Formula & Space group & Case & Method & Result \\
\hline
(001) orthorhombic Ni$_4$GeO$_6$ surface & Pmma & - & r2SCAN & E$_{ads}$ of H$_2$O (r2SCAN) -0.79 eV \\
(0001) rhombohedral Mo$_2$Ti$_6$Sc$_2$NaN$_{11}$ surface & R$\bar{3}$m & slab: large & r2SCAN & E$_{ads}$ of H$_2$O (r2SCAN) -1.26 eV \\
TaW3B4 & Pmm2 & (001) surface, slab: large & r2SCAN & E$_{ads}$ of H$_2$O (r2SCAN) -0.76 eV; E$_{ads}$ of NH$_3$ (r2SCAN) -1.23 eV; r2SCAN adsorption energy difference (H$_2$O minus NH$_3$) 0.47 eV \\
(0001) hexagonal NiCo$_3$ surface & P6$_3$/mmc & slab: large & r2SCAN & E$_{ads}$ of H$_2$O (r2SCAN) -0.44 eV; E$_{ads}$ of NH$_3$ (r2SCAN) -0.88 eV; r2SCAN adsorption energy difference (H$_2$O minus NH$_3$) 0.44 eV \\
(110) tetragonal CdIr$_5$NiMgB$_2$ surface & P4$_2$/mnm & - & r2SCAN & E$_{ads}$ of H$_2$O (r2SCAN) -0.86 eV; E$_{ads}$ of NH$_3$ (r2SCAN) -0.92 eV; r2SCAN adsorption energy difference (H$_2$O minus NH$_3$) 0.060 eV \\
(0001) hexagonal Rh$_2$ReMoTi$_2$C$_3$ surface & P6$_3$mc & slab: large & r2SCAN & E$_{ads}$ of H$_2$O (r2SCAN) -0.60 eV; E$_{ads}$ of NH$_3$ (r2SCAN) -1.12 eV; r2SCAN adsorption energy difference (H$_2$O minus NH$_3$) 0.52 eV \\
(110) cubic Al$_8$Ir$_5$ surface & Pm$\bar{3}$m & slab: large & r2SCAN & E$_{ads}$ of H$_2$O (r2SCAN) -0.76 eV \\
(010) orthorhombic AlCu$_{17}$P$_9$ surface & Pmm2 & - & r2SCAN & E$_{ads}$ of H$_2$O (r2SCAN) -0.57 eV; E$_{ads}$ of NH$_3$ (r2SCAN) -0.96 eV; r2SCAN adsorption energy difference (H$_2$O minus NH$_3$) 0.39 eV \\